Calculated properties

compound  symmetry  system  theory  remark  result
BTe  R-3m  -  rev-vdW-DF2  -  ρ 5.55 g/cm3; signed distance to the hull of all other phases (positive above) 185 meV/atom
Ta5Ru6Rh  Immm  (123) surface  r2SCAN  -  work function Φ 4.7 eV
Pb3(BO3)2  No. 12  -  r2SCAN, over all directions  -  CBM effective mass 0.62 m0
lithiotantite (LiTa3O8)  -  -  HSE06  -  calculated minimum direct energy gap 5.32 eV
ScHf4N5  No. 166  (10-17) face  r2SCAN  -  work function Φ 2.6 eV
CsI7  Cmcm  -  r2SCAN+rVV10  -  calculated minimum direct energy gap 1.06 eV
Ca2LaN  P4/nmm  -  r2SCAN+rVV10  the magnetic order is undecided  net spin moment 0.1 μB per atom
La2Rh3Sn5  Ibam  (010) surface  r2SCAN+rVV10  -  γ_surf 1.2 J/m^2